Crystal	Space group	Method	Result
Y2Pd9Pt intermetallic	P4/mmm, #123	r2SCAN	resistivity times mean free path along worst axis 32.3 ×10⁻¹⁶ Ω m²
Na4ZnO3 (sodium zinc oxide)	Cc, #9	r2SCAN	hole mass (along b) 5.7 m_e; hole mass (at 17° from the normal to the bc plane) 6.2 m_e
Ta11Nb4B20 (tantalum niobium boride)	Immm, #71	r2SCAN	plasma frequency 5.79 eV; rms Fermi velocity 7.30 ×10⁵ m/s; resistivity times mean free path 11.2 ×10⁻¹⁶ Ω m²; lowest plasma frequency 5.33 eV; highest plasma frequency 6.35 eV; resistivity times mean free path along best axis 9.01 ×10⁻¹⁶ Ω m²
diindium trisulfide	Cc, #9	r2SCAN+rVV10	bulk over shear modulus 1.99; longitudinal sound speed 3.41 km/s; transverse sound speed 1.87 km/s; mean sound speed 2.09 km/s; Debye temperature 210 K; minimum lattice thermal conductivity 0.45 W/(m K)
Ba4Sr2La2Co4O15	Cc, #9	r2SCAN+U	computed band gap 1.80 eV
TiO(SO4)·H2O	P212121, #19	r2SCAN	formation energy -1.88 eV/atom
SnIrTe4 (tin iridium telluride)	C2/m, #12	r2SCAN+rVV10	shear modulus 22.4 GPa; Young's modulus 58.5 GPa; Poisson ratio 0.30; density 8.18 g/cm³; hydrostatic bulk modulus 43.9 GPa; universal anisotropy index 3.0
V4FeNi5	P4/mmm	r2SCAN	elastic constant (C11) 401 GPa; elastic constant (C12) 87.0 GPa; elastic constant (C13) 154 GPa; elastic constant (C33) 361 GPa; elastic constant (C44) 136 GPa; elastic constant (C66) 26.4 GPa
C4H8CuN4O8	C2/c, #15	r2SCAN+rVV10	energy above hull 460 meV/atom; cohesive energy 4.26 eV/atom; density 2.20 g/cm³
Ba2MnScTe5	Cmc21	r2SCAN+rVV10	computed band gap 0.00 eV
LiDyGe (lithium dysprosium germanide)	P-62m, #189	r2SCAN	colour CIELAB (L*) 76; colour CIELAB (a*) 1; colour CIELAB (b*) -3; colour CIELAB (C*) 3
Cs2RbCeCl6 (cesium rubidium cerium chloride)	Fm-3m, #225	r2SCAN+U	field gradient Vzz (Cs) 0.00 ×10²¹ V/m²; field gradient Vzz (Rb) 0.00 ×10²¹ V/m²; field gradient Vzz (Ce) 0.00 ×10²¹ V/m²; field gradient Vzz (Cl) 0.85 ×10²¹ V/m²; field gradient's asymmetry (Cl) 0.00; quadrupole coupling size (Cl) 1.69 MHz